a Ga dangling bond (backed by three N) with added SH near the interface of HfO2 on GaN(0001) (0.7 Å into the GaN from interface 1, the Ga face, (0001), of GaN against HfO2) was studied in HISS (remark: one site in one model; the site was built around H, so may be tight; a lower structure may be missing; the passivant also bonds to other atoms; its depth differs with its charge; not checked against measurements), where its passivation reaction energy (negative if exothermic) exchanging atoms with orthorhombic S8 and H2 molecules (Fermi level at mid-gap of GaN) equals -0.98 eV and its passivation reaction energy (negative if exothermic) from H2S, releasing 1/2 H2 (Fermi level at mid-gap of GaN) equals -0.48 eV.